Simulation summary

- gas-phase reaction GaMe2(NEtMe) → GaMe2(NHMe) + C2H4: ωB97M(2)//PBE0-D3(BJ) (remark: not checked against measurements) reaction enthalpy ΔHr at T = 298 K 80.4 kJ mol⁻¹
- the gas-phase dissociative ionization e⁻ + Fe(CO)3(NH3) → Fe(CO)2(NH3) + CO⁺ + 2 e⁻: ωB97M-V//ωB97X-D3(BJ) (remark: not checked against measurements; spin-contaminated) thermochemical onset at 0 K 15.56 eV
- α-cristobalite SiO2(101) with 4.9 NH2 per nm², reaction N-H* + SiCl4 → N-SiCl3* + HCl (first ligand exchange), 1.63 nm² cell: r²SCAN+rVV10 (remark: the surface is metastable, as it has a lower form) shift in the cell's dipole toward the vacuum after the step and purge of any gaseous product, referenced to the pre-step surface -0.49 e Å
- Si(100)-(2×1) with two H per dimer, one on each dimer atom, Ge2H6 adsorbed, slab cell with a surface area of 1.18 nm²: transition-state theory on HSE06-D3(BJ)//r²SCAN+rVV10 (remark: not checked against measurements) log10 of the rate constant for non-dissociative desorption in s⁻¹ at 150 °C 10.6, log10 of the rate constant for non-dissociative desorption in s⁻¹ at 250 °C 11.6, log10 of the rate constant for non-dissociative desorption in s⁻¹ at 350 °C 12.3, log10 of the rate constant for non-dissociative desorption in s⁻¹ at 450 °C 12.8
- Zr2Au in I4/mmm, no. 139, after r2SCAN structural relaxation: LAK + Boltzmann transport with a constant mean free path (remark: the same calculation in r2SCAN missed its lab check; the lattice has imaginary phonons at 295 K in one or more functionals) ordinary Hall coefficient R0 at 295 K in a weak field parallel to a (negative for electron-like carriers) 6.46 ×10⁻¹⁰ m³/C, low-field ordinary Hall coefficient RH at 295 K for B ∥ c 1.48 ×10⁻¹⁰ m³/C, direction-averaged ordinary low-field Hall coefficient RH at 295 K (negative for electrons) 4.80 ×10⁻¹⁰ m³/C
- amorphous MgSiO3, reaction Si-O + H2O → Si-OH + H-O of one molecule with one Si-O bond, at one 1.62 Å bond picked as typical, with the attacked Si bonded to 4 O, and the leaving O to 1 Si and 2 Mg at angles of 98° and 130° to the bond, with the molecule beside it, before it reacts: r²SCAN+rVV10 (remark: a learned potential made the glass; other bonds change too) net Bader charge of the silicon atom under attack 3.23 e, AIM charge on the departing oxygen atom -1.62 e, q_Bader(O of the molecule) -1.39 e, partial charge (Bader) on the transferred H 0.66 e
- amorphous Si3N4 with 4.3×10¹⁴ cm⁻² NH2 and 4.3×10¹⁴ cm⁻² NH, reaction N-[C6H12BO2]* + MoCl5 → N-MoCl4* + [C6H12BO2]Cl at a full inhibitor layer of pinacolborane (bound by HBpin + H* → BC6H12O2* + H2; 1.7 per nm²), less one molecule per cell,, slab cell with a surface area of 1.16 nm²: optB88-vdW//r²SCAN+rVV10 (remark: not checked against measurements; its edge-sharing tetrahedra may be unusually reactive; one patch of a glass that a learned potential made; the slab has a lower form) transition-state level, with the zero of energy at the separated reactants 1.46 eV, Ea from the adsorbed state 3.21 eV, adsorbed-product state energy with respect to the isolated reactants -1.28 eV, energy of the separated products relative to the separated reactants -0.59 eV
- the aqueous cleavage of the Mo-O bond of MoO2(OH)-OMoO2OH (a cluster model of MoO3) by HF, 3 further explicit waters, etchant at 1 mol/L, a path on which the metal first binds the new group: r²SCAN-D4/SMD//B3LYP-D4 (remark: this method missed its lab check; the metal has fewer neighbors than in many solids, so may react far more easily than its film; the metal may hold too few waters; ωB97M-V's barriers on metals are below measured ones; forms with a further bridge, which can be much lower, were left out) Gibbs free energy barrier at 25 °C (largest rise from the reactants or any preceding minimum) 45.6 kJ mol⁻¹, log10 of the per-bond transition state theory rate in s⁻¹ at 25 °C in 1 M etchant 4.8
- clean TiN(100) surface, WOCl4 adsorbed, slab cell with a surface area of 1.16 nm²: transition-state theory on rev-vdW-DF2//r²SCAN+rVV10 (remark: not checked against measurements) Arrhenius activation energy of molecular desorption at 250 °C 4.34 eV, log10 of the rate constant for non-dissociative desorption in s⁻¹ at 150 °C -33.1, log10 of the rate constant for non-dissociative desorption in s⁻¹ at 250 °C -23.2, log10 of the rate constant for non-dissociative desorption in s⁻¹ at 350 °C -16.5, log10 of the rate constant for non-dissociative desorption in s⁻¹ at 450 °C -11.7
- short-circuited SrIrO3/KNbO3/SrIrO3 (001) capacitor with a tetragonal P4mm film and IrO2-terminated electrodes, 17 cation planes thick, ending in KO, cubic perovskite SrIrO3 strained to fit the film, abrupt single-domain model, at the interface that the polarization points away from: r²SCAN+rVV10 (remark: not checked against measurements) distance between the film's outermost cation plane and the first electrode plane 2.06 Å, Δz_buckling (first electrode layer) 0.23 Å, areal Bader charge density of the nearer half of the electrode 0.63 e/nm², Bader atomic charge averaged over the film's outermost O atoms -1.05 e, max. height of film O above the film's terminating cation layer -0.01 Å
- gaseous VO(OH)⁺, doublet, cation of: hydroxooxovanadium: ωB97X-D3(BJ) minimum V–O distance between central atom and ligand 1.523 Å, maximum V–O distance (central atom to ligand) 1.724 Å, bond angle ∠(O–V–O) 121 °
- hydroxylated (-111) surface of monoclinic HfO2 with 2.3 terminal OH/nm² and 2.3 bridging OH/nm², band of the Zn-O stretch of O bonded to two Hf and Zn (mixed with the motion of the slab's own bonds; 2 modes per cell) at the reacting site after the step O-H* + ZnEt2 → O-ZnEt* + C2H6, A_cell = 1.3 nm²: DFT (PBEsol) (remark: such values missed their lab check in r2SCAN+rVV10; the product may have lower forms; less sure, as it couples to atoms that were held) harmonic band position averaged over modes with intensities as weights 668 1/cm